First-principles data

- body-centered cubic molybdenum, (1 1 0) slab, d_slab = 8.9 Å: PBE+rVV10L (remark: doubtful: it includes the strain energy of another functional's geometry) surface energy γ 3.2 J m-2 [experimental value: Mo (bcc, Im-3m): mean surface energy 2.2 J/m²]
- B1 scandium monophosphide, (0 0 1) slab, d_slab = 13.3 Å: MACE-MPA-0 (machine-learned potential) surface energy γ 0.9 J m-2
- AlGaN2 (Pmn21, orthorhombic), (1 0 0) slab, d_slab = 9.5 Å: PBEsol (remark: doubtful: it includes the strain energy of another functional's geometry) surface energy γ 2.2 J m-2
- Ni2LaGe2 (I4/mmm, tetragonal), (1 0 0) slab, d_slab = 8.3 Å: PBEsol surface energy γ 1.4 J m-2
- CdHg2S3 (P3m1), (11-20) surface, 8.3 Å film: LDA (remark: doubtful: it includes the strain energy of another functional's geometry) surface energy γ 0.4 J m-2
- CsCl-type RhMg (Pm-3m, cubic), (1 1 0) slab, d_slab = 4.4 Å: LDA (remark: doubtful: it includes the strain energy of another functional's geometry) surface energy γ 1.7 J m-2
- manganese bismuthide (P63/mmc, hexagonal), (10-10) slab, d_slab = 14.6 Å: PET-OMat-S (machine-learned potential) surface energy γ 0.6 J m-2
- wurtzite zinc monoselenide, (10-10) slab, d_slab = 10.5 Å: PBE surface energy γ 0.3 J m-2 [experimental value: ZnSe (F-43m): surface energy 0.6 J/m² ((110) face, fracture energy, fracture experiments)]
- CuAuTi2 (P4mm, tetragonal), (1 1 0) slab, d_slab = 9.0 Å: PW91 (remark: doubtful: it includes the strain energy of another functional's geometry) surface energy γ 1.6 J m-2
- C49 TiSi2 (Cmcm), (100) surface, 7.1 Å film: r2SCAN (remark: doubtful: it includes the strain energy of another functional's geometry) surface energy γ 2.1 J m-2
- wurtzite gallium monoarsenide (P63mc, hexagonal), (10-10) slab, d_slab = 13.9 Å: PET-OMAD-S (machine-learned potential) surface energy γ 0.6 J m-2 [experimental value: GaAs (F-43m): surface energy 0.76 J/m² (single crystal, (110) face, double cantilever beam)]
- PbScY (I4/mmm, tetragonal), (1 0 0) slab, d_slab = 4.5 Å: rev-vdW-DF2 (remark: doubtful: it includes the strain energy of another functional's geometry) surface energy γ 1.2 J m-2
- Al2In3As4Sb (R3m, rhombohedral), (11-20) slab, d_slab = 4.3 Å: PET-OMat-S (machine-learned potential) surface energy γ 0.4 J m-2
- tetragonal perovskite strontium hafnium oxide, (1 0 0) slab, d_slab = 5.8 Å: MACE-MPA-0 (machine-learned potential) surface energy γ 1.0 J m-2
- In4AlP3As2 (R3m), (11-20) surface, 8.3 Å film: PET-OMat-S (machine-learned potential) surface energy γ 0.5 J m-2
- Hg2SeTe (P3m1), (11-20) surface, 4.6 Å film: PBE surface energy γ 0.0 J m-2
- WMoC (P21212), (001) surface, 6.0 Å film: PBEsol surface energy γ 3.6 J m-2
- scheelite zirconium orthogermanate, (0 0 1) slab, d_slab = 10.5 Å: PBEsol surface energy γ 1.1 J m-2
- L12 La3In (Pm-3m), (111) surface, 5.9 Å film: PBEsol (remark: doubtful: it includes the strain energy of another functional's geometry) surface energy γ 0.9 J m-2
- InGa2As3 (Imm2), (100) surface, 6.1 Å film: PBE surface energy γ 0.5 J m-2
- K2Au2GeSe4 (Fddd), (010) surface, 14.0 Å film: WC (remark: doubtful: it includes the strain energy of another functional's geometry) surface energy γ 0.2 J m-2
- PdNi (P-3m1), (10-10) surface, 6.9 Å film: LDA (remark: doubtful: it includes the strain energy of another functional's geometry) surface energy γ 2.1 J m-2
- discandium trisulfide (C2/m, monoclinic), (0 1 0) slab, d_slab = 10.9 Å: PET-OMat-S (machine-learned potential) surface energy γ 0.4 J m-2
- PtTiSi2 (Pmn21, orthorhombic), (1 0 0) slab, d_slab = 4.0 Å: optB88-vdW (remark: doubtful: it includes the strain energy of another functional's geometry) surface energy γ 1.2 J m-2